We ran DFT (PBEsol) on the (11-20) facet of scandium indium nitride ScInN2 in R-3m, no. 166 (6.5 Å thick layer) and found that its E_vac − E_VBM is 4.35 eV.